Computed values

Within r2SCAN+rVV10, an F atom (bonded to Ta; F-Ta 1.84 Å) of intact adsorbed TaF5 on H-covered Si(100)-p(2×1) with all dimers doubly occupied (one H per dimer Si) (areal coverage of 0.85 per square nanometer) is found to have a height h above the top non-H atom of the adsorbate-free slab of 3.8 angstrom.